Computed values

| Formula | System | Theory | Remark | Result |
|---|---|---|---|---|
| dissociation step *SiF3CH3 → *CH3 + *SiF3 on the (0001) facet of Ru | - | rev-vdW-DF2 | this method missed its lab check | transition-state energy relative to the adsorbed reactant 0.77 eV; apparent activation energy relative to the gas-phase reactant 0.47 eV |
| reaction Ir(Me-amd)(CO)2* → Ir(CO)2* + Me-amd* on Ir(111) | Me-amd: N,N'-dimethylacetamidinate | r²SCAN+rVV10//rev-vdW-DF2 | the same calculation in rev-vdW-DF2 missed its lab check; DFT didn't follow the whole path | transition-state energy relative to the adsorbed reactant 0.24 eV; apparent activation energy relative to the gas-phase reactant -3.71 eV |
| the reaction CH3CH2C* → CH3CHC* + H* on Ni(111) | - | RPBE//rev-vdW-DF2 | - | transition-state energy relative to the adsorbed reactant 1.03 eV |
| the reaction Co(CO)(NO)* → Co(CO)* + NO* on Co/Si-terminated CoSi2(110) | - | optB88-vdW//rev-vdW-DF2 | the same calculation in rev-vdW-DF2 missed its lab check | transition-state energy relative to the adsorbed reactant 0.12 eV |
| reaction Rh(C2H4)2(Cp)* → Rh(cyclo[CCHCHCHCH])(C2H4)2* + H* on Rh(211) precovered with 15.7 H per nm² | 1.78 nm² cell | RPBE//rev-vdW-DF2 | the reactant is unbound in this method, so this means little | transition-state energy relative to the adsorbed reactant 0.46 eV |
| SiH3SiH2SiH2* → SiH2SiH2* + SiH3* on Si-terminated Mo3Si(110) | - | rev-vdW-DF2 | this method missed its lab check; an adsorbate has partly split | transition-state energy relative to the adsorbed reactant 0.21 eV |
| reaction AlH(CH3CH(CH3)O)* → Al(CH3CH(CH3)O)* + H* on Al-terminated γ-TiAl(110) | - | rev-vdW-DF2 | this method missed its lab check | transition-state energy relative to the adsorbed reactant 0.46 eV |
| surface reaction SiHN(CH3)2(a) → N(CH3)2(a) + SiH(a) on Si-terminated MnP-structured RhSi(011) (axes b < a < c) | - | RPBE//rev-vdW-DF2 | - | transition-state energy relative to the adsorbed reactant 0.36 eV |
| AlF2I(a) → AlFI(a) + F(a) on RhAl(110)-Al/Rh | - | optB88-vdW//rev-vdW-DF2 | the same calculation in rev-vdW-DF2 missed its lab check; a pose with a barely broken bond is lower | transition-state energy relative to the adsorbed reactant 0.61 eV |
| decomposition of surface-bound SiI2OH to SiIOH* and I* on Ru/Si-terminated CsCl-type RuSi (110) | - | optB88-vdW//rev-vdW-DF2 | the same calculation in rev-vdW-DF2 missed its lab check | transition-state energy relative to the adsorbed reactant 0.18 eV |
| conversion of adsorbed cyclo[C(CH)CCHCHCH] into adsorbed CHCCHCHCHC on the Si-terminated (011) face of IrSi (axis order b < a < c) | - | optB88-vdW//rev-vdW-DF2 | the same calculation in rev-vdW-DF2 missed its lab check; a much lower path may exist | transition-state energy relative to the adsorbed reactant 1.67 eV |
| elementary step CH3C(CH)CH2* → CH3CCH2* + CH* on TiN(100) with mixed N/Ti termination | - | RPBE//rev-vdW-DF2 | - | transition-state energy relative to the adsorbed reactant 1.97 eV |
| SiH3SiH2SiH2* → SiH3SiH2* + SiH2* on Si-terminated NbSi2(10-12) | - | rev-vdW-DF2 | this method missed its lab check | transition-state energy relative to the adsorbed reactant 0.37 eV |
| H2O(a) → OH(a) + H(a) on the Si-terminated (10-12) face of TaSi2 | - | RPBE//rev-vdW-DF2 | the surface itself rearranges | transition-state energy relative to the adsorbed reactant 0.66 eV; apparent activation energy relative to the gas-phase reactant 0.60 eV |
| CO2(a) → CO(a) + O(a) on Al3Sc(111)-Al/Sc | - | optB88-vdW//rev-vdW-DF2 | the same calculation in rev-vdW-DF2 missed its lab check | transition-state energy relative to the adsorbed reactant 0.32 eV; apparent activation energy relative to the gas-phase reactant -1.03 eV |
| reaction CH* → C* + H* on Ni/Si-terminated NiSi(111) precovered with 7.8 Si per nm² | 1.16 nm² cell | optB88-vdW//rev-vdW-DF2 | the same calculation in rev-vdW-DF2 missed its lab check on clean surfaces' barriers; the surface itself rearranges | transition-state energy relative to the adsorbed reactant 2.13 eV; reverse activation barrier from the separately adsorbed products 1.66 eV |